First-principles data

With HSE, we obtain for interstitial oxygen in amorphous InGaZnO$_4$ (at a site where it rests at charge 0 as a peroxide ion, with O bonded to Ga at 1.95 Å, Ga at 2.16 Å, and O bonded to Zn at 1.99 Å, Ga at 2.03 Å, Fermi level at the conduction band minimum, against ½O2) (remark: a learned potential made the glass; not checked against measurements, and a related check on crystals missed; one site in one model) an E$_f$ (q = 0) of 0.45 eV. Calculations on atomic H adsorbed on Mo(110) precovered with 8.0 N per nm² (1.12 nm² cell) with r2SCAN+rVV10//rev-vdW-DF2 (remark: the same calculation in rev-vdW-DF2 missed its lab check on clean surfaces) yield a formation energy with H$_2$(g) as the reference state of -0.41 eV and a shift in adsorption energy vs. the clean surface (positive if weaker) of 0.40 eV. With rev-vdW-DF2, we obtain for CH3CH(CH3)N adsorbed on Ni(111) (remark: this method missed its lab check) an E$_{form}$ (ref. CH$_4$(g), NH$_3$(g), H$_2$(g)) of 1.28 eV. With RPBE//rev-vdW-DF2, we obtain for Ru(10-15) with adsorbed CNC(CH3)NC (remark: the same calculation in rev-vdW-DF2 missed its lab check) an E$_{form}$ (ref. CH$_4$(g), NH$_3$(g), H$_2$(g)) of 6.20 eV. Calculations on CHCHN(ads) on NiSi$_2$(111) with Si termination with r2SCAN+rVV10//rev-vdW-DF2 (remark: the same calculation in rev-vdW-DF2 missed its lab check) yield an E$_{form}$ (ref. CH$_4$(g), NH$_3$(g), H$_2$(g)) of 3.19 eV. With HSE, we obtain for In on As's site near the interface of Al2O3 on In-terminated InAs(001) (5.1 Å into the InAs from interface 1, the upper cation-terminated (001) face of InAs against Al2O3, at a site bonded to 4 In, Fermi level at the VBM of InAs, against tetragonal In and grey As) (remark: one site in one model; a hybrid's energy for a metal is a doubtful reference; not checked against measurements) an E$_f$ (q = -1) of 2.94 eV and an E$_f$ (q = -2) of 3.84 eV. Calculations on near-interface Zn_Hf in an a-HfO$_2$/a-In$_3$GaZn$_2$O$_8$ stack (5.8 Å into the amorphous HfO2 from interface 2, at a site bonded to 6 O, Fermi level at the VBM of amorphous In3GaZn2O8, against hcp Zn and hcp Hf) with HSE (remark: one site in one model; a hybrid's energy for a metal is a doubtful reference; not checked against measurements) yield an E$_f$ (q = 0) of 9.31 eV, an E$_f$ (q = -1) of 10.74 eV and an E$_f$ (q = -2) of 11.91 eV. Calculations on interstitial H near the interfaces of Hf$_{0.5}$Zr$_{0.5}$O$_2$ over SiO$_2$ on Si(001) (6.5 Å into the Si from interface 1, the upper (001) face of Si against SiO2, bonded to 2 Si at charge +1, bonded to 1 Si at charge -1, Fermi level at the VBM of Si, against H2 molecules) with HSE (remark: one site in one model; not checked against measurements) yield an E$_f$ (q = 0) of 1.73 eV and an E$_f$ (q = -1) of 2.41 eV.